Calculated properties

With GGA-PBEsol, we obtain for tetragonal Sr4CaCdP2Bi2 [P4/mmm, No. 123] a Hill shear modulus of 22.37 GPa, a Young's modulus (Voigt–Reuss–Hill average) of 55.81 GPa, a stiffness matrix element C11 of 86.47 GPa, a stiffness matrix element C12 of 9.83 GPa, a stiffness matrix element C13 of 9.79 GPa and a stiffness matrix element C33 of 100.5 GPa.
Calculations on tetragonal Zr-Ti-Au-Ag compound ZrTi7Au2Ag2 [I4mm, No. 107] with PET-OMat-S (machine-learned potential) yield a Hill shear modulus of 44.99 GPa, a Young's modulus (Voigt–Reuss–Hill average) of 119.1 GPa, a frequency of the highest optical mode at Γ in the computed cell of 291.2 cm^-1, an enthalpy of mixing ΔH_mix from the P4/mmm end members Zr4AuAg and Ti4AuAg of 11.81 meV/atom, a polycrystalline Poisson's ratio ν (Hill average) of 0.324 and a longitudinal wave velocity of the polycrystalline aggregate of 4.633 km s⁻¹.
With MACE-MPA-0 (machine-learned potential), we obtain for Ca4Cd3AuZn8 [Cm] a Hill shear modulus of 20.90 GPa, a Young's modulus (Voigt–Reuss–Hill average) of 54.26 GPa, a frequency of the highest optical mode at Γ in the computed cell of 167.3 cm^-1, an enthalpy of mixing ΔH_mix from the Cmcm end members CaAuZn2 and CaCdZn2 of 4.971 meV/atom, a polycrystalline Poisson's ratio ν (Hill average) of 0.298 and a longitudinal wave velocity of the polycrystalline aggregate of 3.481 km s⁻¹.
Calculations on AgCu2Al2 [P4/mbm] with EAM (force field) yield a Hill shear modulus of 21.85 GPa, a Young's modulus (Voigt–Reuss–Hill average) of 61.23 GPa, a stiffness matrix element C11 of 112.5 GPa, a stiffness matrix element C12 of 102.3 GPa, a stiffness matrix element C13 of 85.46 GPa and a stiffness matrix element C33 of 166.6 GPa.
With SevenNet-l3i5 (machine-learned potential), we obtain for TiIr [Cmcm] a Hill shear modulus of 39.65 GPa, a Young's modulus (Voigt–Reuss–Hill average) of 112.4 GPa, a polycrystalline Poisson's ratio ν (Hill average) of 0.418, a longitudinal wave velocity of the polycrystalline aggregate of 4.615 km s⁻¹, a transverse elastic wave velocity in the polycrystal of 1.736 km s⁻¹ and a θ_D from elastic constants of 237.0 K.
Calculations on orthorhombic K2Li2SnTe4 (potassium lithium tin telluride) [Fmm2, No. 42] with MACE-MPA-0+D3(BJ) (machine-learned potential) yield a Hill shear modulus of 12.26 GPa, a Young's modulus (Voigt–Reuss–Hill average) of 30.76 GPa, a polycrystalline Poisson's ratio ν (Hill average) of 0.254, a longitudinal wave velocity of the polycrystalline aggregate of 2.937 km s⁻¹, a transverse elastic wave velocity in the polycrystal of 1.686 km s⁻¹ and a θ_D from elastic constants of 177.8 K.
With PET-MAD-S 1.6 (machine-learned potential), we obtain for tetragonal FrLiPo [P4/nmm, No. 129] a Hill shear modulus of 6.22 GPa, a Young's modulus (Voigt–Reuss–Hill average) of 15.88 GPa, a stiffness matrix element C11 of 23.33 GPa, a stiffness matrix element C12 of 5.93 GPa, a stiffness matrix element C13 of 8.52 GPa and a stiffness matrix element C33 of 15.32 GPa.
Calculations on orthorhombic Cr-Ir compound CrIr2 [Cmcm, No. 63] with PET-OMat-S (machine-learned potential) yield a Hill shear modulus of 167.1 GPa, a Young's modulus (Voigt–Reuss–Hill average) of 428.6 GPa, a polycrystalline Poisson's ratio ν (Hill average) of 0.282, a longitudinal wave velocity of the polycrystalline aggregate of 5.557 km s⁻¹, a transverse elastic wave velocity in the polycrystal of 3.061 km s⁻¹ and a θ_D from elastic constants of 426.1 K.